First-principles data

- Al₄Ru₅Ta (P4/mmm, No. 123), manganese substitutional on ruthenium (next to 4 Al, 6 Ru and 4 Ta), 1 in 20: r²SCAN+rVV10 density of states within about 0.4 eV of the Fermi energy 0.549 states/eV per atom
- L12 NbRh₃, platinum substitutional on rhodium, 3.7% Pt: r2SCAN density of states within about 0.4 eV of the Fermi energy 0.566 states/eV per atom
- HfN₂Nb (P-6m2, No. 187): optB86b-vdW density of states within about 0.4 eV of the Fermi energy 0.307 states/eV per atom
- Ir₆Sc₅Sn (C2/m, No. 12), niobium substitutional on scandium (site 2 of 3), 1 in 10: PBEsol density of states within about 0.4 eV of the Fermi energy 0.332 states/eV per atom
- ordered Ba₀.₅Sr₀.₅LaCo₂O₅ (I4/mmm, No. 139): r2SCAN (remark: doubtful: the run may have ended in a false, metastable or unconverged electronic or spin state) density of states within about 0.4 eV of the Fermi energy 0.459 states/eV per atom, spin polarization near EF -72.50 %, largest single-site spin moment (m_max) 2.566 μB, formation energy referenced to the P4/mmm phases of BaLaCo₂O₅ and SrLaCo₂O₅ 4.242 meV per atom
- TiMo3C2N2 (P3m1), P substituting for C (next to 3 Mo and 3 Ti), 1 in 8: BEEF-vdW density of states within about 0.4 eV of the Fermi energy 0.406 states/eV per atom, spin polarization near EF -9.50 %, total spin moment per cell 2.581 μB, largest single-site spin moment (m_max) 0.469 μB
- PtPd2Te6 (P-3m1), neutral C interstitial, 36-atom cell: vdW-DF3-opt1 density of states within about 0.4 eV of the Fermi energy 0.453 states/eV per atom
- Hf10PtSb5 (C2), neutral Hf vacancy (6-fold site), 32-atom cell: HSE06 density of states within about 0.4 eV of the Fermi energy 0.523 states/eV per atom
- MnAl (Pm-3m): HSEsol density of states within about 0.4 eV of the Fermi energy 0.327 states/eV per atom, spin polarization near EF -47.25 %, largest single-site spin moment (m_max) 3.704 μB [lab value: MnAl (τ, P4/mmm): ordered moment = 1.94 μB (for Mn)]
- Mo₂Sb₃ (C2/m, No. 12): HSEsol (remark: doubtful: the average over energy may be far from the value at the Fermi level itself, and can even change the other way) density of states within about 0.4 eV of the Fermi energy 0.329 states/eV per atom
- Pd₄YZn₈ (C2/m, No. 12), neutral zinc vacancy (site 2 of 4), 26-atom cell: PBEsol density of states within about 0.4 eV of the Fermi energy 0.435 states/eV per atom
- CaPdNi2 (R-3m), neutral Ni vacancy, 36-atom cell: r2SCAN density of states within about 0.4 eV of the Fermi energy 0.690 states/eV per atom, spin polarization near EF -50.89 %, total spin moment per cell 8.764 μB, largest single-site spin moment (m_max) 0.625 μB
- Hf4TiCN4 (I4/m): vdW-DF3-opt2 density of states within about 0.4 eV of the Fermi energy 0.317 states/eV per atom
- Pt2NiTe6 (P-31m): PBEsol density of states within about 0.4 eV of the Fermi energy 0.444 states/eV per atom
- CoRu₅Sc₆ (Immm, No. 71), neutral antisite cobalt on the ruthenium sublattice (site 2 of 3), 24-atom cell: HISS density of states within about 0.4 eV of the Fermi energy 0.453 states/eV per atom
- A15 IrV₃, ruthenium substitutional on iridium, 1 in 8: r2SCAN density of states within about 0.4 eV of the Fermi energy 0.701 states/eV per atom